Simulation summary

At the PBEsol level, ordered MgAs0.5P3.5 (P1, #1) (-2% (001) biaxial strain) shows an elastic strain energy of 5.530 meV per atom and a mean in-plane normal stress in the tension-positive convention of -2.294 GPa. According to LDA, Pb7 S5 Se1 Te1 (R3m, #160) (remark: doubtful: the gap is so narrow that the bands may be crossed or inverted) has a computed band gap of 0.09 eV. According to TASK, K2 Na2 O4 Pb1 (C2/m, #12) has an average electron effective mass of 0.68 m₀. At the PBEsol level, F6 Na1 Rb2 Tl1 (R-3, #148) (remark: doubtful) shows a harmonic mean of the directional hole effective masses of 7.157 m₀. According to WC+SOC, BaCaAg2P2 (P-3m1) has a computed band gap of 0.00 eV. At the SevenNet-0 (machine-learned potential) level, Ta2AgPd3 (Pm) shows a mean atomic volume of 16.4 A^3/atom. According to LDA, B1 Mg1 N2 Na1 (I-4m2, #119) has a mean clamped-ion dielectric constant of 3.080, a direction-averaged n(0) of 1.755 and a birefringence (n_e − n_o) of 0.232. At the HISS level, ordered Ca0.5Sr0.5Se0.5Te0.5 (R3m, #160) shows a computed band gap of 2.78 eV.